[DFT (r2SCAN)] NiAgRu6 (P2/m): compression modulus = 265 GPa